Calculated properties

Within PBE, a neutral Ni vacancy (V_Ni) in tetragonal nickel boride Ni2B [I4/mcm] (simulation box of 24 atoms) is found to have a mean outward relaxation of the nearest neighbours around the defect of -0.031 Å and a largest atomic shift in the host crystal of 0.138 Å.

A (100) slab of orthorhombic calcium palladium germanide Ca2Pd2Ge [Fdd2] (film thickness 9.9 Å) was studied in PET-OMat-S (machine-learned potential), where its surface energy γ equals 0.99 J/m2.

Within PET-OMat-S (machine-learned potential), TaNbC2 [P4/mmm] is found to have an E_f of -0.58 eV per atom.

A neutral Ta vacancy (V_Ta) in B2 TaW (Ta-rich case, periodic cell with 32 atoms) was studied in SevenNet-l3i5 (machine-learned potential), where its energy of formation equals 3.53 eV.

Within LDA, a (001) slab of rock-salt CaSe [Fm-3m] (film thickness 14.7 Å) is found to have an ionization potential (IP) of 5.07 eV.

orthorhombic NaLiH4N2 [Fdd2] was studied in HSE06, where its calculated VBM–CBM gap equals 3.72 eV.

A (100) slab of tetragonal potassium aluminum fluoride KAlF4 [I-4m2] (film thickness 18.3 Å) was studied in PBEsol, where its CBM depth below vacuum equals 2.60 eV.

Within optB88-vdW, Nb on the Hf site (Nb_Hf) (site 1 of 2) in orthorhombic hafnium titanium nitride Hf3TiN4 [Pmmm] (substitution level 1/12) is found to have a density of states N(E) averaged over approximately EF ± 0.4 eV of 0.338 states/eV per atom.

Within PBE+D3(BJ), an ultrathin sheet of tetragonal BiOCl [P4/nmm] (2-layer) is found to have a CBM depth below vacuum of 4.78 eV.

Within PBE, a neutral La vacancy (V_La) in orthorhombic lanthanum scandium aluminum oxide LaScAl2O6 [Imm2] (simulation box of 40 atoms) is found to have a mean outward relaxation of the nearest neighbours around the defect of 0.051 Å and a largest atomic shift in the host crystal of 0.121 Å.

orthorhombic K3Ag6Nb2PS12 [I222] was studied in PBE, where its effective mass of electrons equals 0.85 mₑ.

The (010) surface of InGaAlAs3 [Imm2] (4.1 Å film) was studied in PBE0@PBE, where its calculated minimum direct band gap equals 2.817 eV.

A slab cut parallel to the (100) plane of Ti-Al compound TiAl3 (about 10 Å thick, with cobalt in place of the outermost aluminum) was studied in PBE, where its mean nearest-neighbor separation equals 2.501 Å, its out-of-plane distance between the outermost atoms equals 7.581 Å and its nearest-neighbor distance between a substituted site and the rest of the film equals 2.334 Å.

ZnTe [F-43m] was studied in RPBE, where its longitudinal acoustic velocity (polycrystalline average) equals 3.822 km s⁻¹, its polycrystalline transverse sound velocity equals 2.086 km s⁻¹ and its Debye temperature derived from elastic moduli equals 218.9 K. Experimentally, it has a longitudinal speed of sound of 3.8 km/s (298 K) and a Debye temperature of 223.2 K (0 K value from elastic constants).

hexagonal hafnium molybdenum nitride HfMoN2 [P-6m2] was studied in PBEsol, where its density of states N(E) averaged over approximately EF ± 0.2 eV equals 0.277 states/eV per atom and its average electron speed at the Fermi level equals 2.505 10⁵ m/s.

Within PET-OMAD-S (machine-learned potential), a (11-20) slab of WC-type TaN (film thickness 8.8 Å) is found to have a surface energy γ of 3.06 J/m2.

Within PET-OMat-S+D3(BJ) (machine-learned potential), monoclinic Si3Ge3N8 [C2] is found to have an E_f of -0.69 eV per atom.

A (10-10) slab of 2H-SiC [P63mc] (H-capped slab of thickness 10.7 Å) was studied in HSE06@PBE, where its calculated minimum direct band gap equals 4.021 eV. In experiments on bulk SiC (cubic, F-43m), the smallest direct gap is 6.0 eV (300 K).

Within PBEsol, the (10-10) surface of CoZnTe2 [P-3m1] (10.9 Å film) is found to have a work function of 4.71 eV.

Within r2SCAN+D3(BJ)-ATM, an ultrathin sheet of monoclinic WSSe [Pm] (2-layer) (remark: doubtful) is found to have an ionization potential (IP) of 5.18 eV.

Within PBE, a neutral N vacancy (V_N) (site 2 of 3) in rhombohedral scandium indium nitride Sc4InN5 [R-3m] (30-atom supercell, referenced to the pure elements) (remark: doubtful: it includes the strain energy of another functional's geometry) is found to have an energy of formation of 1.97 eV.

An ultrathin sheet of SnPt2S2Se4 was studied in HSE06, where its CBM depth below vacuum equals 4.12 eV.

I on the Se site (I_Se) (site 2 of 2) in monoclinic platinum palladium selenide PtPdSe4 [P21/c] (substitution level 1/16) was studied in HSE06, where its net magnetic moment of the simulation cell (spin only) equals 0.999 μ_B and its largest on-site spin moment equals 0.387 μ_B.

tetragonal GeSc2Te4 [I-4m2] was studied in PBE, where its lattice parameter a equals 5.910 Å, its lattice parameter c equals 11.72 Å, its ρ equals 5.461 g/cm^3, its mean nearest-neighbor separation equals 2.911 Å and its mean interatomic distance between germanium and its 6 nearest neighbouring atoms equals 2.962 Å.

A sheet of SnPtSSe3 [Pm] (1 layer) was studied in PBE+D3(BJ), where its hole effective mass mh* harmonically averaged over directions equals 0.397 mₑ.

A (010) slab of orthorhombic indium gallium nitride InGaN2 [Pmc21] (film thickness 5.9 Å) was studied in HSE06@PBE, where its ionization potential (IP) equals 5.99 eV.

A neutral Sn vacancy (V_Sn) in tetragonal Pt-Ga-Sn compound Pt6GaSn [P4/mmm] (simulation box of 32 atoms) was studied in PBEsol, where its density of states N(E) averaged over approximately EF ± 0.4 eV equals 0.624 states/eV per atom.

Within PBEsol, orthorhombic Si3C2Ge [Imm2] is found to have a density of states N(E) averaged over approximately EF ± 0.4 eV of 0.130 states/eV per atom.

A neutral Ga vacancy (V_Ga) in monoclinic gallium aluminum tin oxide Ga2Al2SnO8 [C2/m] (39-atom supercell, referenced to the pure elements) was studied in BLYP+D3(BJ) (remark: doubtful: it includes the strain energy of another functional's geometry), where its energy of formation equals 9.97 eV.

monoclinic CSi5 [C2/m] was studied in vdW-DF-cx, where its density of states N(E) averaged over approximately EF ± 0.4 eV equals 0.077 states/eV per atom.

Within SevenNet-l3i5 (machine-learned potential), orthorhombic ZrSi3O8 [Fmm2] is found to have an E_f of -2.86 eV per atom.

Within LDA, the (11-20) surface of In2Ga3As5 [R3m] (6.2 Å film) is found to have a calculated VBM–CBM gap of 0.28 eV. As measured, Ga0.6In0.4As (alloy, F-43m) has a band gap of 0.9 eV (polycrystal, direct, n-type, extrapolated to 0 K, optical absorption).